Calculated properties

Compound & System & Theory & Remark & Result \\
\hline
amorphous In-Ga-Zn oxide (In:Ga:Zn = 1:1:2) & Zn atom (neighbours O at 1.92, 1.95, 2.02 and 2.17 Å; nearest metal Ga at 2.75 Å; 2.46 Å from the defect) at interstitial H (charge +1; as a hydroxyl; nearest metals Zn at 2.5 Å, Zn at 2.5 Å, In at 2.7 Å, In at 2.7 Å and In at 2.7 Å) & LAK ΔSCF on r²SCAN geometries & not checked against measurements; a learned potential made the glass; includes a lasting rearrangement of the glass; without the cell's charged background, about 0.2 eV higher per unit of positive charge & Zn 2p chemical shift in binding energy, referenced to the average of all Zn sites in the defect-free film 0.00 eV \\
amorphous Ga-Zn oxide (Ga:Zn = 1:5) & Zn atom (neighbours O at 1.92, 1.97 and 1.98 Å; H at 1.66 Å; nearest metal Zn at 2.52 Å; 1.66 Å from the defect) at interstitial H (charge -1; as H on metal; nearest metals Zn at 1.7 Å, Zn at 1.7 Å, Ga at 2.9 Å, Zn at 3.2 Å and Zn at 3.2 Å) & r²SCAN ΔSCF & not checked against measurements; a learned potential made the glass; usually not the lowest form at this charge; without the cell's charged background, about 0.2 eV higher per unit of positive charge & Zn 2p chemical shift in binding energy, referenced to the average of all Zn sites in the defect-free film -0.31 eV \\
amorphous GaZnO_x (Ga/Zn = 1/1) & Zn atom (with a share of the trapped electrons; neighbours O at 1.99, 2.02 and 2.02 Å; nearest metal Ga at 2.62 Å; 1.97 Å from the defect) at an O vacancy with one H 2.2 Å away (charge -1; as H on metal; the missing O was bonded to 1 Ga and 3 Zn; the metals nearest to the vacant site are Ga at 1.5 Å, Zn at 1.7 Å, Zn at 1.8 Å, Zn at 2.0 Å and Ga at 3.3 Å) & r²SCAN ΔSCF & not checked against measurements; a learned potential made the glass; metals trap two of the electrons; without the cell's charged background, about 0.2 eV higher per unit of positive charge & Zn 2p chemical shift in binding energy, referenced to the average of all Zn sites in the defect-free film 0.31 eV \\
amorphous InGaZnO_x (In/Ga/Zn molar ratio 2/1/3) & Zn atom (neighbours O at 1.96, 1.99 and 1.99 Å; H at 1.65 Å; nearest metal Zn at 2.81 Å; 1.65 Å from the defect) at an O vacancy holding two H (charge +2; as one H on metal and a hydroxyl; the missing O was bonded to 1 Ga and 3 Zn; nearest metals Zn at 1.9 Å, Zn at 2.0 Å, Zn at 2.3 Å, Ga at 3.1 Å and Zn at 3.4 Å) & HSE06 ΔSCF on r²SCAN geometries & not checked against measurements; a learned potential made the glass; without the cell's charged background, about 0.2 eV higher per unit of positive charge & Zn 2p chemical shift in binding energy, referenced to the average of all Zn sites in the defect-free film -0.10 eV \\
amorphous Al2O3/amorphous InGaZnO4 heterostructure & Zn atom (bonded to 3 O at 1.90 to 1.92 Å; 2.7 Å from the defect's centre; 1.7 Å into the amorphous InGaZnO4 from the interface) at an O vacancy with added S (charge +6; 2.3 Å into the amorphous InGaZnO4 from the interface) in a stack & PBEsol ΔSCF on HSE06 geometries & atoms' shifts narrowly missed their lab check; one small model of the interface; includes a wider rearrangement of the stack; an unsure alignment; atoms move off their sites; the passivant doesn't stay bonded at the defect & core-level shift (CLS) of Zn 2p from its mean binding energy inside the pristine (defect-free) amorphous InGaZnO4 1.48 eV; initial-state Zn 2p CLS vs. the mean line of the defect-free a-InGaZnO4 interior 1.48 eV; Zn 2p CLS, screening part (ref. mean line inside defect-free a-InGaZnO4) 0.00 eV \\
InGaZnO4 in the amorphous phase & Zn atom (neighbours O at 2.08, 2.13, 2.15 and 2.15 Å; H at 1.58 Å; nearest metal Zn at 2.73 Å; 1.58 Å from the defect) at an O vacancy with one H 2.7 Å away (charge -1; as H on metal; the missing O was bonded to 1 In and 3 Zn; the metals nearest to the vacant site are In at 1.4 Å, Zn at 2.2 Å, Zn at 2.4 Å, Zn at 3.0 Å and In at 3.2 Å) & HSE06 ΔSCF on r²SCAN geometries & not checked against measurements; a learned potential made the glass; metals trap two of the electrons, and in HSE06 such forms are almost never as stable as charge +1; includes a lasting rearrangement of the glass; without the cell's charged background, about 0.2 eV higher per unit of positive charge & Zn 2p chemical shift in binding energy, referenced to the average of all Zn sites in the defect-free film 0.12 eV \\